Simulation summary

compound & space group & case & functional & remark & result \\
\hline
gallium(II) sulfide (GaS) & R-3m & Ti on the Ga site, 1 in 14 & r2SCAN+D3(BJ) & - & a-axis lattice constant 3.609 Å; unit-cell parameter c 23.08 Å; doped-site bond distance d$_{avg}$, averaged over the 4 nearest neighbours 2.414 Å; relative change in volume per atom 0.524 % \\
Rh3Sn & Pm-3m & (111) surface, 6.8 Å film & DFT (r2SCAN) & - & surface energy per unit area 1.41 J/m2 \\
Mg$_{2}$AuAg (1 1 0) surface & Fm-3m & 11.5 Å film & hybrid DFT (HSE06) & - & work function φ 4.09 eV \\
Pd13Sn2 & P-1 & (010) surface, 11.9 Å film & HSEsol & doubtful: it includes the strain energy of another functional's geometry & surface energy per unit area 1.77 J/m2 \\
Cd$_{5}$Zn$_{5}$S$_{8}$Se$_{2}$ & Cm & Bi on the Se site (site 2 of 2), 1 in 4 & DFT (r2SCAN) & - & computed largest energy gap near the Fermi level 0.331 eV; computed energy separation between the highest filled and lowest empty states 0.000 eV \\
Au5Ag & P-62m & (10-10) surface, 12.9 Å film & r2SCAN+SOC & doubtful: it includes the strain energy of another functional's geometry & surface energy per unit area 1.11 J/m2 \\
Pb4Cd2S3Se3 & C2/m & (010) surface, 6.2 Å film & DFT (LDA) & doubtful: it includes the strain energy of another functional's geometry & surface energy per unit area 0.75 J/m2 \\
ZnAl$_{5}$S$_{8}$ & F-43m & Se on the S site (next to 3 Al and 1 Zn), 1 in 32 & DFT (r2SCAN) & doubtful & mean density of states in a window of roughly ±0.4 eV centred on E$_{F}$ 0.153 states/eV per atom \\
CdZn2S3 & Cm & In substituting for Cd (site 2 of 2), 1 in 6 & DD-RSH-CAM & doubtful & net spin magnetization integrated over the cell 1 μB \\
Rb$_{2}$LiLuCl$_{6}$ & Fm-3m & - & DD-r2SCANH & - & computed largest energy gap near the Fermi level 8.674 eV; computed energy separation between the highest filled and lowest empty states 8.674 eV \\
HfZrO (11-20) surface & P3m1 & 4.8 Å film & SevenNet-0 (machine-learned potential) & - & surface energy per unit area 1.64 J/m2 \\
MgAlInSnO$_{6}$ & R3 & - & MACE-MPA-0 (machine-learned potential) & - & Θ$_{D}$ (elastic) 564.2 K \\
strontium orthovanadate (Sr$_{3}$V$_{2}$O$_{8}$) & R-3m & Lu on the Sr site (10-fold site), 1 in 6 & hybrid DFT (HSE06) & doubtful: it includes the strain energy of another functional's geometry & substitution energy E$_{sub}$ 1.01 eV \\
Re$_{3}$P$_{4}$ & P-1 & neutral P vacancy (next to 5 Re), 35-atom cell & TM & - & mean density of states in a window of roughly ±0.4 eV centred on E$_{F}$ 0.438 states/eV per atom \\
MgRu2Ge2 & I4/mmm & Os substituting for Ru, 1 in 10 & HISS & - & mean density of states in a window of roughly ±0.4 eV centred on E$_{F}$ 0.178 states/eV per atom \\
silver indium selenide (AgInSe$_{2}$) & - & (11-20) slab, about 9 Å thick (on the ordered crystal's own axes), with Te for the outermost Se & DFT (r2SCAN) & - & electron affinity χ 4.46 eV \\
MgCu9In2 & C2/m & - & DFT (PBEsol) & doubtful: it relaxed to a cell whose proportions differ from the given one's by over 8% & mean density of states in a window of roughly ±0.4 eV centred on E$_{F}$ 0.375 states/eV per atom \\
Pd$_{3}$InSn & C2/m & - & DFT (PBEsol) & without LO-TO splitting & top zone-centre optical mode 197 cm⁻¹ \\
K2PtTe2 & C2/m & Cl substituting for Te, 1 in 14 & DFT (r2SCAN) & - & a-axis lattice constant 8.832 Å; lattice parameter b 10.25 Å; unit-cell parameter c 3.999 Å; relative change in volume per atom -1.000 % \\
PtPd$_{2}$Al & Fmmm & Pb on the Al site, 1 in 8 & r2SCAN+rVV10 & doubtful: it includes the strain energy of another functional's geometry & substitution energy E$_{sub}$ 2.04 eV \\
Pd6Au3In2Sb & Immm & (001) surface, 19.3 Å film & DFT (LDA) & - & work function φ 4.94 eV \\
MgHgZn$_{2}$Te$_{4}$ & R3m & In on the Zn site (site 2 of 2), 1 in 8 & hybrid DFT (HSE06) & doubtful: it includes the strain energy of another functional's geometry & substitution energy E$_{sub}$ 1.28 eV \\
ZrAg5 & P4/mmm & - & DFT (r2SCAN) & - & enthalpy of formation 0.00 eV/atom \\
Zr$_{4}$GeP$_{2}$ & P2$_{1}$/m & neutral Zr-on-Ge antisite defect, 28-atom cell, from the pure elements & PET-MAD-S 1.6 (machine-learned potential) & - & energy of formation 3.60 eV \\